Q: What does r2SCAN+rVV10 give for BaYTe2F (space group P4/mmm) (calculated at 300 K)?
A: The lattice thermal conductivity (a) is 2.3 W/(m K), the lattice thermal conductivity (b) is 2.3 W/(m K) and the lattice thermal conductivity (c) is 4.7 W/(m K).